Calculated properties

At the RPBE//rev-vdW-DF2 level, the reaction Cu(P(CH3)3)Cp(g) + 25/4 O2(g) → Cu(s) + P(CH3)3(g) + 5 CO2(g) + 5/2 H2O(g) (remark: this method missed its lab check, putting depositions too far uphill) shows an electronic reaction energy of -26.28 eV, a reaction free energy with each gas at 1 bar (200 °C) of -26.72 eV, a reaction free energy with each gas at 1 bar (300 °C) of -26.84 eV and a reaction free energy with each gas at 1 bar (400 °C) of -26.97 eV.

According to optB88-vdW//rev-vdW-DF2, the reaction 2 MoOCl4(g) + 9/4 (CH3)3CNH2(g) → Mo2N(s) + CH3C(CH2)CH3(g) + 5/4 CH3C(CH2)NH2(g) + 3/4 CO2(g) + 1/2 CO(g) + 8 HCl(g) (remark: this method missed its lab check, putting depositions too far uphill) has an electronic reaction energy of 6.11 eV, a reaction free energy with each gas at 1 bar (200 °C) of 0.28 eV, a reaction free energy with each gas at 1 bar (300 °C) of -0.75 eV and a reaction free energy with each gas at 1 bar (400 °C) of -1.77 eV.